* SnZn$_2$Sc$_2$ (No. 127), point defect Sc$_{\mathrm{Zn}}^{0}$, 30-atom cell, from the pure elements: HSE (remark: doubtful: it includes the strain energy of another functional's geometry) formation energy 1.91 eV
* Y$_2$Ge$_3$ (001) (No. 71), 4.2 Å film: HSE (remark: doubtful: it includes the strain energy of another functional's geometry) surface energy 1.81 J/m²
* ordered In$_{0.4}$Ga$_{0.6}$P$_{0.8}$As$_{0.2}$ (No. 8), point defect In$_{\mathrm{Ga}}^{0}$ (site 1 of 3), 30-atom cell: HSE calculated widest gap near the Fermi level 1.183 eV, calculated gap between filled and empty levels 1.183 eV
* V$_2$Nb$_3$HfN$_6$ (No. 156), point defect v$_{\mathrm{V}}^{0}$ (site 1 of 2), 48-atom cell, from the pure elements: r²SCAN formation energy 3.19 eV
* Ga$_3$Ni$_2$Co (101) (No. 123), 10.7 Å film: HSE density of states within about 0.2 eV of the Fermi level 0.299 states/eV per atom
* NiSr$_2$Ge$_2$ (No. 12), point defect V$_{\mathrm{Ni}}^{0}$, 30-atom cell, from the pure elements: PET-OMat-S (machine-learned potential) formation energy 1.08 eV
* chalcopyrite CuAlSe2 (I-42d), Li substituting for Al, 1 in 8: r²SCAN substitution energy 0.78 eV
* CoPt3 (Pm-3m): HSE12s density of states within about 0.4 eV of the Fermi level 0.532 states/eV per atom, spin polarisation near the Fermi level -4.55 %, largest spin moment on one atom 2.643 μB; vs experiment: ordered moment = 1.64 μB (Cu3Au type, for Co, atomically ordered)
* In2Ga3Sb5 (I-4m2), (100) surface, 6.7 Å film: HSE calculated band gap 0.50 eV; vs experiment: bulk Ga0.6In0.4Sb (alloy, F-43m): band gap = 0.4 eV (polycrystal, 300 K, electrical and optical)
* HgLiCsSe$_2$ (No. 12), point defect Cs$_{\mathrm{i}}^{0}$, 30-atom cell, from the pure elements: PET-OMAD-S (machine-learned potential) formation energy 0.42 eV
* BaSrAl4O8 (P-31m), neutral Al interstitial, 42-atom cell: DD-r2SCANH (remark: doubtful) calculated widest gap near the Fermi level 3.072 eV
* Ga$_3$CuIr$_4$La$_2$ (No. 115), point defect Cu$_{\mathrm{i}}^{0}$, 30-atom cell: HSEsol density of states within about 0.4 eV of the Fermi level 0.308 states/eV per atom
* Zn$_4$Ni$_2$Y (001) (No. 136), 6.0 Å film: MACE-MPA-0 (machine-learned potential) surface energy 1.28 J/m²
* SbSe$_{11}$Cl$_6$ (No. 8), far pair: HSE06+D3(BJ) (remark: doubtful: it includes the strain energy of another functional's geometry) interaction energy of the pair (negative for attraction) -2.014 eV
* ordered GaAs$_{0.8}$Sb$_{0.2}$ (100) (No. 119), 4.1 Å film: HSE electron affinity 3.55 eV
* wurtsalt ZrZnN$_2$: HSE calculated widest gap near the Fermi level 3.260 eV, calculated gap between filled and empty levels 3.260 eV
* SC16 gallium monoarsenide, point defect Bi$_{\mathrm{As}}$, 1 in 16: r²SCAN lattice constant a 7.015 Å, mean distance from the doped site to its 4 nearest neighbours 2.704 Å, change in volume per atom 2.227 %
* CuIrMg$_4$ (No. 123), point defect Cu$_{\mathrm{Mg}}^{0}$ (13-fold site), 24-atom cell, from the pure elements: r²SCAN formation energy 0.91 eV
* strontium indium oxide (No. 227): MACE-MPA-0 (machine-learned potential) bulk modulus 110 GPa
* BiNaK$_2$ (10$\bar{1}$0) (No. 194), 9.8 Å film: HISS calculated smallest direct gap 0.301 eV
* InZnScY (110) (No. 216), 10.0 Å film: HSE12s (remark: doubtful: it includes the strain energy of another functional's geometry) surface energy 1.12 J/m²
* A15 Cr3Rh (Pm-3n), Ru substituting for Rh, 1 in 8: GGA-PBEsol density of states within about 0.4 eV of the Fermi level 1.398 states/eV per atom
* Ga$_3$CoTi$_2$ (10$\bar{1}$0) (No. 194), 8.7 Å film: HISS density of states within about 0.2 eV of the Fermi level 0.264 states/eV per atom, spin polarisation near the Fermi level 4.13 %, largest spin moment on one atom 1.702 μB
* ordered In$_{0.8}$Ga$_{0.2}$P$_{0.6}$Sb$_{0.4}$ (No. 22), point defect Bi$_{\mathrm{Sb}}$, 1 in 6: r²SCAN calculated gap between filled and empty levels 0.102 eV